{"compound": "α-Ga2O3 (R-3c) with Ce on 1.56% of the Ga sites (6.5×10²⁰ cm⁻³)", "system": "periodic array of neutral dopants, at the undoped r2SCAN lattice, no spin-orbit coupling", "method": "LAK on r²SCAN geometries", "remark": "not checked against measurements; one dopant per cell can't show mixed charge states; dopant states pin the Fermi level, so the carrier count is an estimate", "number of free electrons per dopant atom": 0.13}
{"compound": "F-substituted anatase TiO2 (I41/amd) ([F] = 4.6×10²⁰ cm⁻³, 0.781% of O sites)", "system": "periodic array of neutral dopants, at the undoped r2SCAN lattice, no spin-orbit coupling", "method": "r2SCAN", "remark": "not checked against measurements", "number of free electrons per dopant atom": 1}
{"compound": "β-Ga2O3 (C2/m) with Ti on 1.67% of the Ga sites (6.3×10²⁰ cm⁻³)", "system": "periodic array of neutral dopants, site beside 6 O, at the undoped r2SCAN lattice, no spin-orbit coupling", "method": "LAK on r²SCAN geometries", "remark": "not checked against measurements; one dopant per cell can't show mixed charge states; dopant states pin the Fermi level, so the carrier count is an estimate", "number of free electrons per dopant atom": 0.07}
{"compound": "HfS2 (P-3m1) with Ta on 11.1% of the Hf sites (1.7×10²¹ cm⁻³)", "system": "bulk layered crystal, periodic array of neutral dopants, at the undoped r2SCAN+rVV10 lattice, no spin-orbit coupling", "method": "LAK on r²SCAN+rVV10 geometries", "remark": "not checked against measurements; one dopant per cell can't show mixed charge states", "number of free electrons per dopant atom": 1}